First-principles data

Task: estimate the DFT (r2SCAN) result for WMo<sub>6</sub> (C2/m) (+1.6% isotropic strain within the (001) plane).
Answer: density of electronic states g(E) within roughly 0.2 eV on either side of the Fermi level 0.587 states/eV per atom, E(ε) − E(0) 10.56 meV per atom and avg. in-plane stress (+ = tension) 6.735 GPa